DFT results

In3N7Sc4 (R3m) (-4.5% uniaxial strain parallel to [0001]) was studied in PBEsol, where its static dielectric constant equals 40.3.